Within scalar-relativistic MP2, an isolated neutral C–Ne atom pair (most stable electronic state found, E = 0 for the dissociated atoms) (remark: not checked against measurements) is found to have an interaction energy (2.2 Å apart) of 0.129 eV and an interaction energy (2.4 Å apart) of 0.048 eV. polar o-HfO$_2$ co-doped with cation-site Sc (12.5%) and anion-site F (6.25%) (zero stress, one Hf$_{28}$Sc$_4$O$_{60}$F$_4$ special quasirandom structure (SQS)) was studied in DFT-PBEsol (remark: not checked against measurements), where its lattice constant a equals 5.224 Å, its lattice constant b equals 5.017 Å and its lattice constant c equals 5.054 Å. Within r²SCAN+rVV10, the reaction In* + GaCl3(g) → [1 Ga in In's place]* + InCl3(g) at a top In atom (originally bonded to 5 O) on (111)-oriented bixbyite In$_2$O$_3$ with a clean surface (in-plane supercell area: 1.78 nm2) (remark: not checked against measurements) is found to have a reaction energy of the conversion of 0.28 eV. SiMe3(NMe2) adsorbed on TiN(111), with a full layer of O in the places of the next N, and H on one O in three (non-dissociative adsorption, θ = 1.08 nm⁻²) was studied in vdW-DF2 (remark: not checked against measurements; an idealized termination), where its adsorption energy (negative if bound) equals -1.01 eV. the gas-phase reaction Al(CH3CH(CH2)CH3)2(CH3) → AlH(CH3CH(CH2)CH3)(CH3) + CH3C(CH2)CH3 was studied in transition-state theory on CCSD(T)//PBE0-D3(BJ) with Lindemann falloff (remark: the same calculation in ωB97M-V missed its lab check on main-group rates), where its log10 of the rate constant in s⁻¹ (300 °C, in 100 Pa of N2) equals 2.5. the aqueous cleavage of the Ti-N bond of Ti(OH)3-NHTi(OH)3 (a cluster model of the oxidised surface of a nitride of Ti) by oxalic acid (extra explicit waters: 3, etchant: 1 M, path: new group binds to the metal first) was studied in r²SCAN-D4/SMD//B3LYP-D4 (remark: this method missed its lab check; no saddle was found, so a constrained structure stands in for it; includes the metal's uptake of water; the metal may hold too few waters; forms with a further bridge, which can be much lower, were left out), where its Gibbs energy of the third transition state relative to the separated reactants (Ti-N breaks, 25 °C) equals -35.2 kJ/mol. Within HSE06 on r²SCAN+rVV10 geometries, Sc dopant on the Hf site at the 180° (010) domain wall in orthorhombic Pca2_1 HfO$_2$ (same tetragonal distortion in both domains, no polar-layer offset, q = -1, defect at nonpolar parent coordinates (0, 0, 0), 53 Å² of DW per defect, DW motion without O leaving its cation tetrahedron) (remark: not checked against measurements; uncorrected for its images' field, which can attract the wall) is found to have a barrier for the wall to step through the defect (easier direction) of 0.185 eV, a barrier for the wall to step through the defect (harder direction) of 0.281 eV, a highest overall climb for the wall to pass the defect (easier direction) of 0.399 eV and a highest overall climb for the wall to pass the defect (harder direction) of 0.400 eV. The reaction SiH2Cl2(g) → SiH2Cl* + Cl* (dissociative adsorption; SiH2Cl goes to the C atom and Cl to the Si atom) at the two atoms of one dimer (bare Si and bare C) on otherwise H-covered Si(001)-2×1 (2.36 nm² cell) was studied in ωB97M-V//r²SCAN+rVV10 (remark: not checked against measurements), where its adsorption energy before reaction (negative if bound) equals -0.54 eV and its reaction energy (from the separated reactants to the product) equals -2.53 eV. O vacancy decorated with 2 H atoms near the amorphous Al$_2$O$_3$/amorphous InGaZnO$_4$ interface (depth in a-InGaZnO$_4$ = 0.7 Å, relative to interface 2) was studied in HISS (remark: one site in one model; a lower structure may be missing; the passivant doesn't stay bonded at the defect; an unsure charge correction; its depth differs with its charge; not checked against measurements), where its passivation reaction energy (negative if exothermic) exchanging atoms with H2 molecules (Fermi level at mid-gap of amorphous InGaZnO4) equals -4.52 eV. Within DFT (r2SCAN), near-interface N_O after H addition in a stack of amorphous Al$_2$O$_3$ on (001)-oriented bixbyite In$_2$O$_3$ (in bixbyite In$_2$O$_3$, 0.1 Å from interface 1) (remark: one site in one model; not checked against measurements) is found to have a binding energy (positive if bound) relative to a free H atom (charge 0 before and after) of 4.74 eV, a binding energy (positive if bound) relative to a free H atom (Fermi level at mid-gap of bixbyite In2O3) of 4.74 eV and a binding energy (positive if bound) relative to a free H atom (Fermi level at the CBM of bixbyite In2O3) of 4.30 eV. Os on Ga's site in β-Ga2O3 (C2/m) (in its lowest form at each charge) was studied in hybrid DFT (HSE06) (remark: not checked against measurements), where its relaxation volume (charge +2, Fermi level at the valence band top) equals 3.8 Å³ and its relaxation volume (charge +2, Fermi level at the conduction band bottom) equals 18.7 Å³. (benzene)(1,3-cyclohexadiene)ruthenium adsorbed on clean Pt(111) surface (1.07 nm² periodic slab model) was studied in RPBE//r²SCAN+rVV10 (remark: not checked against measurements; a lower, reacted state exists; its electronic state is in doubt), where its molecular adsorption energy (negative if bound) equals 0.35 eV.